DFT results

At the the study of doping limits (r2SCAN, against HSE06's band edges) level, tetragonal DyNbO4 shows a p-type pinning energy relative to the VBM of 1.37 eV.
According to the study of doping limits (r2SCAN, against HSE06's band edges), SrIn2O4 (Fd-3m) has a p-type pinning energy relative to the VBM of 1.87 eV and an n-type Fermi-level limit below EC of -0.77 eV.